Calculated properties

* perovskite cell of 8 PbTiO$_3$ units with 1 of its titanium atoms replaced by zirconium, at zero stress: DFT (PBEsol) (remark: not checked against measurements; functionals give different forms of the perovskite cell) E$_{form}$ from 0.875 perovskite-type PbTiO$_3$ and 0.125 perovskite-type PbZrO$_3$ 23.5 meV per formula unit